PBEsol gives Cr5NiTe8 (P2/m) a DOS near E_F (about ±0.4 eV) of 0.513 states/eV per atom, a degree of spin polarisation around E_F of 35.50 % and a highest spin magnetic moment among all atomic sites of 3.002 μB.